| Crystal | Space group | System | Theory | Remark | Result | lab value |
|---|---|---|---|---|---|---|
| triclinic V2MoSe6 | P1 | P1 order | DFT-LDA | - | electronic DOS in a window of about ±0.4 eV centered on the Fermi energy 0.499 states/eV per atom | - |
| rhombohedral Cd2InSbO6 | R3 | - | r2SCAN meta-GGA | - | second-order elastic constant C13 110.1 GPa; second-order elastic constant C33 194.6 GPa; second-order elastic constant C44 68.42 GPa; Voigt-Reuss-Hill Poisson ratio ν_VRH 0.315; v_L (polycrystal) 5.916 km s⁻¹; v_t (polycrystal) 3.076 km s⁻¹ | - |
| rhombohedral Bi2O3 | R3m | - | vdW-DF2 | doubtful: it relaxed to a cell whose proportions differ from the given one's by over 8% | enthalpy of formation -1.33 eV per atom | Bi2O3 (monoclinic, P21/c): formation enthalpy -574 kJ/mol, or -1.19 eV/atom (298 K) |
| BaRhIrSn2 | I-4m2 | +1.2% biaxial strain in the (100) plane | SCAN | - | electronic DOS in a window of about ±0.2 eV centered on the Fermi energy 0.348 states/eV per atom | - |
| trigonal GaBP2 | P3m1 | - | GGA-PBEsol | - | average volume per atom 15.6 Å³/atom | - |
| C14H4S12 | P21 | -0.8% uniaxial strain along [100] | r2SCAN+D3(BJ) | doubtful: the cell isn't fully relaxed | total energy per atom referenced to zero strain 0.256 meV atom⁻¹; longitudinal stress in uniaxial tension (+) or compression (−) -0.131 GPa | - |
| triclinic Sc2Si4O11 | P-1 | +1.6% uniaxial strain along [100] | r2SCAN+D3(BJ) | - | longest Sc–neighbour distance in the first coordination sphere 2.088 Å; average transverse strain -0.514 % | - |
| rhombohedral LuCuO3 | R-3c | - | r2SCAN meta-GGA | - | theoretical electronic band gap 0.00 eV | - |
| MnH2 | I4/mmm | at 5 GPa | HSE06 hybrid DFT | not the ground state | net spin moment 0.00 μB/atom | - |
| rhombohedral AsCl3 | R-3 | at 6 GPa | GW (G₀W₀@PBE) | - | theoretical smallest direct gap 5.057 eV | - |
| rhombohedral Tl3AsS3 | R3m | -0.8% biaxial strain in the (0001) plane | SevenNet-0 (machine-learned potential) | doubtful: it relaxed to a cell whose proportions differ from the given one's by over 8% | total energy per atom referenced to zero strain 0.064 meV atom⁻¹; direction-averaged in-plane stress σ_ip (positive for tension) -0.039 GPa | - |
| Ga3Al2P4Sb | Imm2 | +3% biaxial strain in the (001) plane | HSE06 hybrid DFT | - | theoretical electronic band gap 1.46 eV | - |